With hybrid DFT (HSE06), we obtain for BaSrAgBi (F-43m) (+1.5% biaxial strain in the (111) plane) a theoretical bandgap of 0.2 eV.
With hybrid DFT (HSE06), we obtain for Na2BeGeSe3S (P1) (+1.5% biaxial strain in the (001) plane, other dimensions held) a theoretical bandgap of 3.2 eV.
Calculations on Cu₂Ir (P3̄m1) with hybrid DFT (HSE06) yield a theoretical bandgap of 0.0 eV.
Calculations on BaY2Si6 (R-3m) with hybrid DFT (HSE06) yield a theoretical bandgap of 0.0 eV.